bare copper(111), reaction HfCp(NMe2)3 → Hf(C5H5)(NMe2)2* + NMe2* (HfCp(NMe2)3 = (cyclopentadienyl)tris(dimethylamido)hafnium) at a full inhibitor layer of HCOOH (bound by HCOOH → CHO2* + ½ H2; 6.7 per nm²), 1.48 nm² cell, gas at 10 Pa by transition-state theory on optB88-vdW//r2SCAN+rVV10 (remark: not checked against measurements; a lower path may exist; a surface atom is drawn up, over an unknown barrier; from a constrained structure, not a true saddle; the final products' energy is unknown; the inhibitors move aside, over an unknown barrier; with estimated vibrations) -> log10(net TOF / s⁻¹) at 150 °C, without competing reactions -15.1, log10(net TOF / s⁻¹) at 250 °C, without competing reactions -13.3, log10(net TOF / s⁻¹) at 350 °C, without competing reactions -12.0